Computed values

Formula	Space group	Case	Theory	Remark	Result
cubic niobium carbide (NbC)	Fm-3m, #225	zinc-on-carbon substitution (Zn_C)	PBEsol on r2SCAN geometries	not checked against measurements; the ideal crystal is unstable in this method	heat of solution of zinc (references: bulk Zn, diamond-phase carbon) 3.12 eV
tetragonal N2TaTi	I41/amd, #141	sodium-on-tantalum substitution (Na_Ta), an ordered alloy	optB86b-vdW on r2SCAN geometries	not checked against measurements	dissolution energy of Na with elemental bulk Na and Ta as reference states 0.71 eV
cubic titanium carbide (TiC)	Fm-3m, #225	bound Cl–vacancy pair, with the vacancy on the C site,, Cl next to 6 Ti and 12 C, including the vacancy's formation, Cl taken from HCl with release of H2, removed C referred to the pure element	PBEsol on rescaled r2SCAN geometries	not checked against measurements	solution energy without ZPE correction 1.28 eV; dissolution energy with r2SCAN zero-point correction 1.30 eV
additional manganese atom in the amorphous HfSiO4 matrix	-	charge +1, Fermi level at mid-gap, mean over cells' lowest sites	HSE06 on r2SCAN geometries	not checked against measurements; a learned potential made the glass; charge or spin leaves the guest in some cells	solution energy relative to a free Mn atom -2.59 eV
orthorhombic iridium monosilicide (IrSi)	Pnma, #62	osmium interstitial (Os_i)	RPBE on r2SCAN geometries	not checked against measurements	solution energy of Os relative to bulk Os 2.58 eV
tetragonal N3Ta4	I4/mmm, #139	antimony interstitial (Sb_i), vacancy-ordered rock-salt structure	optB86b-vdW on r2SCAN geometries	not checked against measurements	solution energy of Sb relative to bulk Sb 7.66 eV
hexagonal molybdenum monocarbide (MoC)	P-6m2, #187	magnesium-on-molybdenum substitution (Mg_Mo)	optB86b-vdW on r2SCAN geometries	not checked against measurements	dissolution energy of Mg with elemental bulk Mg and Mo as reference states 3.51 eV
trigonal tantalum hemicarbide (Ta2C)	P-3m1, #164	gallium-on-tantalum substitution (Ga_Ta)	PBEsol on r2SCAN geometries	not checked against measurements	dissolution energy of Ga with elemental bulk Ga and Ta as reference states 2.72 eV
tetragonal AlN2Ti	I41/amd, #141	vanadium-on-titanium substitution, an ordered alloy	DFT-r2SCAN	not checked against measurements	dissolution energy of V with elemental bulk V and Ti as reference states 0.94 eV
an extra Mn atom in amorphous HfO2	-	charge +4, Fermi level at mid-gap, mean over cells' lowest sites	PBEsol on r2SCAN geometries	not checked against measurements; a learned potential made the glass; the glass settled further in some cells	solution energy relative to bulk Mn 1.67 eV; solution energy relative to a free Mn atom -2.88 eV
orthorhombic dimolybdenum carbide (Mo2C)	Pbcn, #60	zinc-on-molybdenum substitution (Zn_Mo), rich limits set by the pure elements or spontaneous vacancies, ignoring other compounds	PBEsol on r2SCAN geometries	not checked against measurements	solution energy of Zn under Mo-rich conditions, relative to bulk Zn 1.73 eV; solution energy of Zn under C-rich conditions, relative to bulk Zn 1.43 eV
cubic trimolybdenum silicide (Mo3Si)	Pm-3n, #223	bound N–vacancy pair, with the vacancy on the Mo site,, N next to 1 Si and 3 Mo, including the vacancy's formation, N taken from N2 gas, removed Mo referred to the pure element	RPBE on rescaled r2SCAN geometries	not checked against measurements	solution energy without ZPE correction 3.03 eV; dissolution energy with r2SCAN zero-point correction 3.04 eV
an extra In atom in amorphous HfO2	-	charge +3, Fermi level at mid-gap, mean over cells' lowest sites	HSE06 on r2SCAN geometries	not checked against measurements; a learned potential made the glass; the glass settled further in some cells	solution energy relative to a free In atom -2.00 eV
an extra Ni atom in amorphous SiOCN with 11% H	-	charge 0, mean over cells' lowest sites	r2SCAN+rVV10 on r2SCAN geometries	not checked against measurements; the glass is a bond-switching model	solution energy relative to bulk Ni 1.29 eV; solution energy relative to a free Ni atom -3.56 eV
additional titanium atom in the amorphous Al2O3 matrix	-	charge 0, mean over cells' lowest sites	DD-PBE0 on r2SCAN geometries	not checked against measurements; a learned potential made the glass; charge or spin leaves the guest in some cells	solution energy relative to a free Ti atom -2.32 eV
trigonal ditantalum nitride (Ta2N)	P-31m, #162	carbon interstitial (C_i), most stable site, C takes a site of N and pushes that atom out, C next to 6 Ta, host N displaced off the lattice sites, C taken from CH4 with release of H2	DFT-r2SCAN	not checked against measurements; the lowest interstitial has a host atom off its site, which may take a high barrier to reach; in the undisturbed crystal it would dissolve less, bind to vacancies more strongly and perhaps move faster	solution energy without ZPE correction 1.00 eV; E_sol (with ZPE) 0.46 eV
orthorhombic titanium monosilicide (TiSi)	Pnma, #62	tantalum-on-silicon substitution (Ta_Si), rich limits set by the pure elements or spontaneous vacancies, ignoring other compounds	PBEsol on r2SCAN geometries	not checked against measurements	solution energy of Ta under Ti-rich conditions, relative to bulk Ta 1.85 eV; solution energy of Ta under Si-rich conditions, relative to bulk Ta 3.56 eV
amorphous Y2Si2O7	-	one He atom, at one cell's lowest site, centred 2.57 Å from the nearest atom of the undisturbed glass, closest contact He to O 2.59 Å	r2SCAN on r2SCAN+rVV10 geometries	not checked against measurements; a learned potential made the glass	E(host + dissolved gas) − E(host) − E(free gas) 0.10 eV
an extra Fe atom in amorphous InGaZnO4	-	charge +3, Fermi level at mid-gap, mean over cells' lowest sites	r2SCAN+rVV10 on r2SCAN geometries	not checked against measurements; a learned potential made the glass	solution energy relative to bulk Fe -2.74 eV; solution energy relative to a free Fe atom -7.63 eV
HfAl2O5 in non-crystalline form	-	one Ne atom, at one cell's lowest site, centred 2.3 Å from the nearest atom of the undisturbed glass, closest contact Ne to O 2.46 Å	rev-vdW-DF2 on r2SCAN+rVV10 geometries	not checked against measurements; a learned potential made the glass	E(host + dissolved gas) − E(host) − E(free gas) 0.65 eV
hexagonal tantalum disilicide (TaSi2)	P6222, #180	bound B–vacancy pair, with the vacancy on the Si site,, B next to 7 Si and 5 Ta, including the vacancy's formation, B taken from B2H6 with release of H2, removed Si referred to the pure element	DFT-r2SCAN	not checked against measurements	solution energy without ZPE correction 1.54 eV; E_sol (with ZPE) 1.15 eV
an extra Mo atom in amorphous SiOₓ with x = 1.75	-	charge +2, Fermi level at mid-gap, mean over cells' lowest sites	HSE06 on r2SCAN geometries	not checked against measurements; the glass is a bond-switching model	solution energy relative to a free Mo atom 0.85 eV
cubic AlSc	Pm-3m, #221	tantalum-on-scandium substitution (Ta_Sc), rich limits set by the pure elements or spontaneous vacancies, ignoring other compounds	DFT-r2SCAN	not checked against measurements	solution energy of Ta under Sc-rich conditions, relative to bulk Ta 1.41 eV; solution energy of Ta under Al-rich conditions, relative to bulk Ta 0.43 eV
hexagonal tantalum nitride (TaN)	P-6m2, #187	potassium-on-tantalum substitution (K_Ta)	optB86b-vdW on r2SCAN geometries	not checked against measurements; a structure wasn't relaxed in its final electronic state	dissolution energy of K with elemental bulk K and Ta as reference states 6.81 eV
trigonal divanadium nitride (V2N)	P-31m, #162	antimony interstitial (Sb_i)	RPBE on r2SCAN geometries	not checked against measurements	solution energy of Sb relative to bulk Sb 6.97 eV
surplus Co atom in BPSG with three B and two P atoms per 14 Si atoms	-	charge +2, Fermi level at mid-gap, mean over cells' lowest sites	DFT-r2SCAN	not checked against measurements; the glass is a bond-switching model	solution energy relative to bulk Co 2.83 eV; solution energy relative to a free Co atom -1.79 eV
Ni3Si	Pm-3m	Mo on Si's site	DFT-r2SCAN	not checked against measurements	dissolution energy of Mo with elemental bulk Mo and Si as reference states 2.04 eV
trigonal ditungsten carbide (W2C)	P-31m, #162	antimony interstitial (Sb_i)	optB86b-vdW on r2SCAN geometries	not checked against measurements; a lower, disordered structure isn't counted	solution energy of Sb relative to bulk Sb 8.09 eV
NbAl3	I4/mmm	Zr on Al's site, the lowest of the inequivalent sites, rich limits set by the pure elements or spontaneous vacancies, ignoring other compounds	PBEsol on r2SCAN geometries	not checked against measurements	solution energy of Zr under Nb-rich conditions, relative to bulk Zr 0.31 eV; solution energy of Zr under Al-rich conditions, relative to bulk Zr 0.87 eV
hexagonal vanadium nitride (VN)	P-6m2, #187	yttrium-on-vanadium substitution (Y_V)	DFT-r2SCAN	not checked against measurements; a structure wasn't relaxed in its final electronic state	dissolution energy of Y with elemental bulk Y and V as reference states 3.80 eV
orthorhombic dinickel silicide (Ni2Si)	Pnma, #62	scandium-on-nickel substitution (Sc_Ni), the lowest of the inequivalent sites, rich limits set by the pure elements or spontaneous vacancies, ignoring other compounds	RPBE on r2SCAN geometries	not checked against measurements	solution energy of Sc under Ni-rich conditions, relative to bulk Sc 0.37 eV; solution energy of Sc under Si-rich conditions, relative to bulk Sc -0.40 eV
tetragonal tungsten disilicide (WSi2)	I4/mmm, #139	helium interstitial (He_i), most stable site, He next to 4 Si, He taken from He gas	RPBE on rescaled r2SCAN geometries	not checked against measurements	solution energy without ZPE correction 5.65 eV; dissolution energy with r2SCAN zero-point correction 5.80 eV